Task: estimate the MACE-MPA-0 (machine-learned potential) result for Sc7RuN8 (Fmmm, no. 69) (near pair).
Answer: pair interaction energy E_int (negative values indicate attraction) 0.119 eV

Q: What does DFT (PBEsol) give for Ag5SnP2Se8 (P1, no. 1) (two widely spaced dopants) (remark: doubtful: the reference from which the result counts may be unsound)?
A: The pair interaction energy E_int (negative values indicate attraction) is -0.313 eV.

Task: estimate the r2SCAN+rVV10 result for Re3Cl8F (C2/m, no. 12) (mid pair) (remark: doubtful: the cell may not be fully relaxed).
Answer: pair interaction energy E_int (negative values indicate attraction) -0.019 eV

Task: estimate the PET-OMAD-S (machine-learned potential) result for BaNb6ZnO9 (Pmm2, no. 25) (mid pair).
Answer: pair interaction energy E_int (negative values indicate attraction) 0.141 eV

Q: What does PET-MAD-S 1.6 (machine-learned potential) give for Ir6Cu6Al11Ga (P1, no. 1) (near pair) (remark: doubtful: the cells may differ in a second way, such as a distortion that only some of them made, so their differences needn't come from the stated change)?
A: The pair interaction energy E_int (negative values indicate attraction) is -0.229 eV.

Q: What does r2SCAN meta-GGA give for Ga3Al10Zn2P6As9 (P1) (close pair) (remark: doubtful)?
A: The pair interaction energy E_int (negative values indicate attraction) is -0.003 eV.

Q: What does PET-MAD-S 1.6 (machine-learned potential) give for Fr5RbH2Cl4 (Cm, no. 8) (near pair)?
A: The pair interaction energy E_int (negative values indicate attraction) is 0.031 eV.

Task: estimate the r2SCAN+SOC result for ZnTa2SO5 (Pm, no. 6) (two widely spaced dopants).
Answer: pair interaction energy E_int (negative values indicate attraction) -0.312 eV

Task: estimate the DFT-LDA result for Ti8MoSi3C3 (Cmcm, no. 63) (two widely spaced dopants) (remark: doubtful: it includes the strain energy of another functional's geometry).
Answer: pair interaction energy E_int (negative values indicate attraction) 0.169 eV

Task: estimate the EAM (force field) result for Mg7CuPb4 (Fd-3m) (far pair).
Answer: pair interaction energy E_int (negative values indicate attraction) 0.542 eV

Q: What does r2SCAN meta-GGA give for Zr3Ti5PN7 (C222, no. 21) (mid pair) (remark: doubtful)?
A: The pair interaction energy E_int (negative values indicate attraction) is 0.630 eV.

Task: estimate the MACE-MPA-0 (machine-learned potential) result for Sr3Hf3HO8 (I4/mcm, no. 140) (mid pair) (remark: doubtful: the cell's symmetry or starting geometry may have kept it from a lower structure).
Answer: pair interaction energy E_int (negative values indicate attraction) 1.140 eV

Task: estimate the HSE06 hybrid DFT result for Ti16Cu2Ag9 (Fmm2, no. 42) (mid pair) (remark: doubtful: it includes the strain energy of another functional's geometry).
Answer: pair interaction energy E_int (negative values indicate attraction) -0.058 eV

Q: What does PET-OMAD-S (machine-learned potential) give for Zr2Pt4S6AsSe5 (Cm, no. 8) (near pair) (remark: doubtful: it includes the strain energy of another functional's geometry)?
A: The pair interaction energy E_int (negative values indicate attraction) is -0.057 eV.

Task: estimate the rVV10 result for Sb12Se2Te21 (P1) (close pair) (remark: doubtful: the cell's symmetry or starting geometry may have kept it from a lower structure).
Answer: pair interaction energy E_int (negative values indicate attraction) -0.400 eV

Task: estimate the r2SCAN meta-GGA result for Ba4Sr2O5N (C2, no. 5) (near pair) (remark: doubtful: it includes the strain energy of another functional's geometry).
Answer: pair interaction energy E_int (negative values indicate attraction) 0.175 eV

Q: What does HSE06 hybrid DFT give for ScAg3As2O7N (P1, no. 1) (mid pair) (remark: doubtful: the reference from which the result counts may be unsound)?
A: The pair interaction energy E_int (negative values indicate attraction) is 0.005 eV.

Q: What does HISS give for Ca3Ta3WN7Cl (Cm, no. 8) (near pair) (remark: doubtful: it includes the strain energy of another functional's geometry)?
A: The pair interaction energy E_int (negative values indicate attraction) is -3.917 eV.

Q: What does HSE06 hybrid DFT give for Ta16V2N9 (Cm, no. 8) (two widely spaced dopants) (remark: doubtful: it includes the strain energy of another functional's geometry)?
A: The pair interaction energy E_int (negative values indicate attraction) is -0.048 eV.

Q: What does PET-OMat-S+D3(BJ) (machine-learned potential) give for Hg3Zn12S3As2Se10 (Cm, no. 8) (near pair)?
A: The pair interaction energy E_int (negative values indicate attraction) is -0.060 eV.

Q: What does PET-MAD-S 1.6 (machine-learned potential) give for Pt2Ni4Al5Ga (I4mm, no. 107) (two widely spaced dopants)?
A: The pair interaction energy E_int (negative values indicate attraction) is 0.165 eV.

Q: What does SG4 give for Mg9Zr3Zn2Cu22 (P31m, no. 157) (mid pair) (remark: doubtful: it includes the strain energy of another functional's geometry)?
A: The pair interaction energy E_int (negative values indicate attraction) is 0.045 eV.

Task: estimate the HSE06 hybrid DFT result for Rb2I2Cl11F (Cm) (far pair) (remark: doubtful: it includes the strain energy of another functional's geometry).
Answer: pair interaction energy E_int (negative values indicate attraction) -0.077 eV

Task: estimate the PET-OMat-S (machine-learned potential) result for Hf3Zr13W2P18 (C2, no. 5) (two widely spaced dopants) (remark: doubtful: the cell, or its vacuum, may be too small for this result).
Answer: pair interaction energy E_int (negative values indicate attraction) 0.128 eV